PET-OMat-S (machine-learned potential) predicts that a neutral Te interstitial in ZrPdTe4 [P-3m1] (24-atom cell, from the pure elements) (remark: doubtful: it includes the strain energy of another functional's geometry) has an E$_f$ of 1.99 eV.
mBEEF predicts that a neutral S-on-Hf antisite in a sheet of Hf2TiS6 (36-atom cell, from the pure elements) (remark: doubtful: it includes the strain energy of another functional's geometry) has an E$_f$ of 6.82 eV.
MACE-MPA-0 (machine-learned potential) gives neutral Ti$_\text{Ir}$ in intermetallic ScTiIrNi [F$\bar{4}$3m] (32-atom cell, from the pure elements) an E$_f$ of 2.67 eV.
r2SCAN+D3(BJ)-ATM predicts that neutral V$_\text{As}$ in GaAl$_2$As$_2$Sb [Imm2] (30-atom cell, from the pure elements) has an E$_f$ of 4.29 eV.
HSE gives neutral As$_\text{Sb}$ in In$_4$PAsSb$_2$ [I$\bar{4}$2m] (32-atom cell, from the pure elements) (remark: doubtful: it includes the strain energy of another functional's geometry) an E$_f$ of -0.30 eV.
SCAN gives neutral H$_\text{i}$ in carbon (C) [P6/mmm] (72-atom cell, from the pure elements) (remark: doubtful: it includes the strain energy of another functional's geometry) an E$_f$ of 2.77 eV.
DFT-LDA predicts that a neutral Mg vacancy in Mg2HfO4 [Fd-3m] (28-atom cell, from the pure elements) (remark: doubtful: it includes the strain energy of another functional's geometry) has an E$_f$ of 9.95 eV.
SevenNet-0 (machine-learned potential) predicts that neutral V$_\text{Cl}$ in CsClF$_2$ [R$\bar{3}$m] (32-atom cell, from the pure elements) has an E$_f$ of 0.09 eV.
GGA-PBEsol predicts that a neutral K vacancy (site 1 of 2) in RbK2SbBr6 [R3, no. 146] (40-atom supercell, referenced to the pure elements) has an E$_f$ of 4.06 eV.
r2SCAN+rVV10 predicts that a neutral Sb vacancy (site 2 of 6) in InAl5Sb6 [Pm] (24-atom cell, from the pure elements) (remark: doubtful: it includes the strain energy of another functional's geometry) has an E$_f$ of 3.38 eV.
HSE predicts that neutral V$_\text{Ge}$ in CrGeO$_4$ [I4$_1$md] (36-atom cell, from the pure elements) (remark: doubtful: it includes the strain energy of another functional's geometry) has an E$_f$ of 10.42 eV.
MACE-MPA-0 (machine-learned potential) predicts that neutral V$_\text{Sn}$ in Ag$_2$SnSiTe$_4$ [Fmm2] (32-atom cell, from the pure elements) has an E$_f$ of 0.35 eV.